Compound  Case  Method  Result
WSe2  free-standing 2D crystal  PET-OMAD-S (machine-learned potential)  mean in-plane Young's modulus of the sheet 116.9 N/m
GaS  free-standing 2D crystal  MACE-MPA-0 (machine-learned potential)  mean in-plane Young's modulus of the sheet 81.05 N/m
InTe  free-standing 2D crystal  MACE-MPA-0 (machine-learned potential)  mean in-plane Young's modulus of the sheet 38.70 N/m
GeSe  free-standing 2D crystal  DFT-PBE  mean in-plane Young's modulus of the sheet 30.23 N/m
WSSe  free-standing 2D crystal  MACE-MPA-0 (machine-learned potential)  mean in-plane Young's modulus of the sheet 122.7 N/m
Sb2Te3  free-standing 2D crystal  DFT (LDA)  mean in-plane Young's modulus of the sheet 61.39 N/m
B3P2N  sheet  DFT (r2SCAN)  mean in-plane Young's modulus of the sheet 173.7 N/m
YCl3  sheet  DFT-PBE  mean in-plane Young's modulus of the sheet 10.74 N/m
HfZrN2Br2  free-standing 2D crystal  DFT (LDA)  mean in-plane Young's modulus of the sheet 143.4 N/m
ordered GaSe0.5S0.5  free-standing 2D crystal  DFT-PBEsol  mean in-plane Young's modulus of the sheet 77.15 N/m
TiS2  free-standing 2D crystal  PET-MAD-S 1.6 (machine-learned potential)  mean in-plane Young's modulus of the sheet 71.20 N/m
In2Te3  free-standing 2D crystal  DFT-PBE  mean in-plane Young's modulus of the sheet 52.26 N/m
SrBrI  free-standing 2D crystal  DFT-PBE  mean in-plane Young's modulus of the sheet 15.13 N/m
Al2SeS  sheet  PW91  mean in-plane Young's modulus of the sheet 73.87 N/m
HfSSe  free-standing 2D crystal  DFT-PBEsol  mean in-plane Young's modulus of the sheet 74.66 N/m
Sn2SSe  sheet  DFT-PBEsol  mean in-plane Young's modulus of the sheet 36.99 N/m; hole mass (harmonic mean over directions) 0.175 m_e
CdI2  sheet  SevenNet-l3i5 (machine-learned potential)  mean in-plane Young's modulus of the sheet 16.18 N/m
HfPtSeSTe2  free-standing 2D crystal  MACE-MPA-0 (machine-learned potential)  mean in-plane Young's modulus of the sheet 25.57 N/m
HfS2  free-standing 2D crystal  MACE-MPA-0 (machine-learned potential)  mean in-plane Young's modulus of the sheet 78.82 N/m
AsSbSeTe2  sheet  PET-OMat-S (machine-learned potential)  mean in-plane Young's modulus of the sheet 40.02 N/m
GeBi2Te4  free-standing 2D crystal  DFT-PBE  mean in-plane Young's modulus of the sheet 78.45 N/m
Cu2SO4  free-standing 2D crystal  r2SCAN+SOC  mean in-plane Young's modulus of the sheet 34.91 N/m
HfZrSeSTe2  free-standing 2D crystal  DFT-PBEsol  mean in-plane Young's modulus of the sheet 54.11 N/m
InGaS2  sheet  DFT (LDA)  mean in-plane Young's modulus of the sheet 67.31 N/m
ZnSiBr6  sheet  PET-OMAD-S+D3(BJ) (machine-learned potential)  mean in-plane Young's modulus of the sheet 26.59 N/m
PbBr2  free-standing 2D crystal  DFT-PBEsol  mean in-plane Young's modulus of the sheet 14.27 N/m
TiMoTe4  free-standing 2D crystal  PET-OMAD-S (machine-learned potential)  mean in-plane Young's modulus of the sheet 45.37 N/m
AsI3  free-standing 2D crystal  DFT-PBE  mean in-plane Young's modulus of the sheet 16.86 N/m
ordered Hg0.5Zn0.5Br2  free-standing 2D crystal  DFT-PBEsol  mean in-plane Young's modulus of the sheet 21.57 N/m
Ta2CS2  sheet  PET-MAD-S 1.6 (machine-learned potential)  mean in-plane Young's modulus of the sheet 183.9 N/m
PbSe  sheet  DFT-PBE  mean in-plane Young's modulus of the sheet 47.67 N/m
WSeTe  free-standing 2D crystal  DFT (r2SCAN)  mean in-plane Young's modulus of the sheet 106.6 N/m